Simulation summary

The H-vacancy pair (H(i)–Va(O)) in alpha-Al2O3 (R-3c, #167) (charge 0, spin 1/2, about C1 symmetry, nucleus: Al with 1 H at 1.65 Å and 5 O at 1.85 to 2.00 Å, 3.43 Å from the atom with the most spin) was studied in PBEsol on HSE06 geometries (remark: this charge is never the stable one), where its quadrupole coupling constant C_Q(²⁷Al) equals -5.75 MHz and its spin-up minus spin-down electron count in the atom's Voronoi cell equals 0.045 electrons.